Formula; Space group; System; Method; Remark; Result
monoclinic Se6 V1 W2; C2/m, monoclinic; -; rev-vdW-DF2; -; "near-Fermi-level density of states (DOS, window half-width ≈ 0.2 eV) 0.461 states/eV per atom; spin polarization P close to the Fermi level 46.57 %; largest local spin magnetic moment μ_spin 0.645 Bohr magnetons"
Y2Si2O7; P21/m; -; r²SCAN; -; "shortest O–neighbor distance in the first coordination shell 1.607 Å; maximum first-shell O–neighbour separation r_max 1.679 Å"
orthorhombic As1 F3; Ama2, orthorhombic; -; HSE06+D3; doubtful: two programs disagree under rev-vdW-DF2; "unit-cell parameter b 7.453 Å; lattice constant c 5.111 Å"
tetragonal Ag1 Al1 Pt1 Ti1; I-4m2, tetragonal; -; HSE06; -; formation energy from the elements -0.66 eV atom⁻¹
rhombohedral Fe3 N8; R-3m, rhombohedral; spins parallel; PBEsol+SOC; -; magnetic moment per atom 0.31 μ_B/atom
orthorhombic Pd2 Si3 Zr3; Cmcm, orthorhombic; -; r²SCAN; -; "ρ_calc 7.020 g/cc; mean NN distance 2.543 Å; lattice parameter a 3.930 Å; unit-cell parameter b 10.44 Å; lattice constant c 13.17 Å; average Pd-site bond length (4 nearest neighbors) 2.459 Å"
tetragonal Au6 Mg1 Ta1; P4/mmm, tetragonal; -; r²SCAN; -; "elastic modulus C33 163.7 GPa; elastic modulus C44 41.89 GPa; Poisson's ratio (Hill) 0.421"
trigonal As3 Ga8 P4 Sb1; P3m1, trigonal; +2% uniaxial strain along [11-20], other dimensions held; r²SCAN; -; mean NN distance 2.411 Å
tetragonal Ru1 Ta1 W6; P4/mmm, tetragonal; -; r2SCAN+rVV10; -; volume 15.7 Å³/atom
tetragonal Ce1 F1 S1; P4/nmm, tetragonal; -; r²SCAN; -; magnetic moment per atom 0.33 μ_B/atom
bcc Al; -; -; AM05; -; "near-Fermi-level density of states (DOS, window half-width ≈ 0.2 eV) 0.413 states/eV per atom; average electron speed at the Fermi level 16.02 10⁵ m/s"
monoclinic Cl3 I1 In2 Na1 Tl1; Pm, monoclinic; -; PBEsol; -; electron effective mass 0.50 m_0
BiSb3P4Se4; P1; on the lattice of BiSb3P4S4; rVV10; -; bulk modulus B 28 GPa
tetragonal Hg1 Li1 Te2 Tl1; I-4m2, tetragonal; -; LDA; -; formation energy from the elements -0.42 eV atom⁻¹
tetragonal Bi2 Cu1 Na1 O2 Se2; P-4m2, tetragonal; -; AM05; doubtful: it includes the strain energy of another functional's geometry; formation energy from the elements -0.73 eV atom⁻¹
tetragonal Al1 Co1 Ga1; P42/mmc, tetragonal; -; PBEsol; -; volume 14.5 Å³/atom
cubic Fe1 In1 Ru1 Ta1; F-43m, cubic; on the lattice of TaRuFeAl; PBEsol; -; "near-Fermi-level density of states (DOS, window half-width ≈ 0.2 eV) 0.188 states/eV per atom; average electron speed at the Fermi level 2.434 10⁵ m/s; arithmetic mean of the Voigt and Reuss shear moduli 144.7 GPa; VRH-averaged elastic modulus E 380.9 GPa; elastic modulus C11 505.7 GPa; elastic modulus C12 265.6 GPa"
KFeO3; Pm-3m; spins up-up-down; mBEEF; -; "near-Fermi-level density of states (DOS, window half-width ≈ 0.4 eV) 0.484 states/eV per atom; spin polarization P close to the Fermi level -34.13 %; largest local spin magnetic moment μ_spin 2.963 Bohr magnetons; energy relative to the FM-initialized state 276.4 meV per Fe atom"
tetragonal As2 Ga2 Nb1 Ti1; P4mm, tetragonal; -; HSE06; -; formation energy from the elements -0.53 eV atom⁻¹
hexagonal Ni7 V1; P-6m2, hexagonal; on the lattice of HfNi7; rVV10; -; largest local spin magnetic moment μ_spin 0.100 Bohr magnetons
ZrPt3Se6Te2; P3m1; -; HSE06; -; near-Fermi-level density of states (DOS, window half-width ≈ 0.4 eV) 0.177 states/eV per atom
massicot (PbO); -; -; optB88-vdW; doubtful: it relaxed to a cell whose proportions differ from the given one's by over 8%; "arithmetic mean of the Voigt and Reuss shear moduli 12.62 GPa; VRH-averaged elastic modulus E 33.60 GPa; Poisson's ratio (Hill) 0.331"
Ti2InN MAX phase; -; +3% biaxial strain in the (0001) plane; r²SCAN; -; lattice strain perpendicular to the (0001) planes -2.309 %
BaPtCdGa2; I-4m2; -2.25% uniaxial strain along [110], other dimensions held; r²SCAN; -; "mean NN distance 2.803 Å; shortest Ba–neighbor distance in the first coordination shell 3.474 Å; maximum first-shell Ba–neighbour separation r_max 3.550 Å"
orthorhombic La1 Sc4 Zn1; Pmma, orthorhombic; -; PET-OMAD-S (machine-learned potential); -; formation energy from the elements 0.01 eV atom⁻¹
tetragonal Nb1 O4 Sc1; I41/a, tetragonal; -; MS2; doubtful: it includes the strain energy of another functional's geometry; formation energy from the elements -3.27 eV atom⁻¹
In3Al2PSb4; C2; +3% biaxial strain in the (001) plane, other dimensions held; HSE06; -; "calculated minimum direct energy gap 0.632 eV; harmonic mean of the directional hole effective masses 0.103 m_0; mean in-plane normal stress in the tension-positive convention 3.303 GPa"
rhombohedral As1 B2 P1; R3m, rhombohedral; +2.4% biaxial strain in the (10-10) plane, other dimensions held; GLLB-SC; -; electron effective mass 0.31 m_0
rhombohedral Hf3 S8 Zr1; R-3m, rhombohedral; -; rev-vdW-DF2; -; electron effective mass 0.44 m_0
tetragonal Gd2 La1 O1 Sn1; P4/mmm, tetragonal; -; PBEsol+SOC; not the ground state; magnetic moment per atom 2.82 μ_B/atom
triclinic C16H10ZnN4O2; P-1, triclinic; +2.4% uniaxial strain along [100]; HSE06+D3; -; "calculated minimum direct energy gap 3.570 eV; strain-induced change in total energy -0.054 meV/atom; stress along the uniaxial loading direction (positive for tension) 0.048 GPa"
tetragonal Co1 Hf5 Os4; P4/mmm, tetragonal; -; PBEsol+DMFT; -; "largest persistent d-electron local moment in the paramagnet 0.451 Bohr magnetons; maximum short-time (τ = 0) d-shell moment 1.497 Bohr magnetons; quasiparticle mass enhancement factor m*/mb 1.318"